With DFT-PBEsol, we obtain for Ga2Te3 (gallium(III) telluride) (I41md, #109) a ΔHf of -0.25 eV atom⁻¹. In the lab, Ga2Te3 (F-43m) shows a formation enthalpy of -193 kJ/mol (298 K, calorimetry). Calculations on Cl6KNaNp (Cm, #8) with N12-SX yield a magnetic moment of 0.33 μ_B/atom. Calculations on UAgSn (P63/mmc) with PBEsol+SOC yield a DOS near EF (about ±0.2 eV) of 1.653 states/eV per atom, a maximum site-projected spin moment of 2.290 μB and a maximum on-site orbital magnetic moment (absolute value) of 1.460 μB. With DFT-r2SCAN, we obtain for O6TaTi2 (P-31m, #162) (P-31m site ordering, fraction of unlike pairs = 67%) a cell volume per atom of 10.7 Å^3/atom. Calculations on MnPd11 (Immm, #71) (+0.8% isotropic strain within the (001) plane) with DFT-PBEsol (remark: not the ground state) yield a longest center-to-vertex distance in the Pd coordination polyhedron of 2.786 Å and a lattice strain perpendicular to the (001) planes of -1.120 %. Calculations on NbTi4N5 (I4/mmm) with DFT-PBEsol yield a DOS near EF (about ±0.2 eV) of 0.406 states/eV per atom, a modulus of rigidity (Hill average) of 189.9 GPa, a VRH-averaged elastic modulus E of 472.5 GPa, an elastic constant C11 of 547.3 GPa, an elastic constant C12 of 241.2 GPa and an elastic constant C13 of 130.8 GPa. With rVV10, we obtain for Ga2SeTe2 (R-3m, #166) (constrained to the Sb2SeTe2 lattice) a mean distance to the closest neighbouring atom of 2.876 Å and a Ga-site bond length averaged over the 6 nearest neighbours of 2.945 Å. With OFR2, we obtain for SnSiO4 (R3m) a ΔHf of -1.96 eV atom⁻¹. With SevenNet-0 (machine-learned potential), we obtain for AuGaSc (P-62m, #189) a ΔHf of -0.76 eV atom⁻¹. Calculations on Co3AuN (P-4m2) with SevenNet-0 (machine-learned potential) (remark: not the ground state) yield a Debye temperature from elastic wave velocities of 317.8 K. Calculations on C14H24Sn2 (C2/m, #12) with HSE06+D3 yield a cell volume per atom of 10.9 Å^3/atom. Calculations on InNaSe2 (I-42d, #122) (constrained to the NaInS2 lattice) with DFT-r2SCAN yield a hole effective mass (harmonic mean over directions) of 0.525 m₀.